Calculated properties

| crystal | symmetry | functional | remark | ΔE_mix vs. Cmc21 Ag₂SnS₂Te and Cmc21 Au₂SnS₂Te [meV atom⁻¹] |
|---|---|---|---|---|
| triclinic Sn₂Au₃AgS₄Te₂ | P1 | DFT-PBEsol | doubtful: the cell and its end members may not have kept one structure | 10.93 |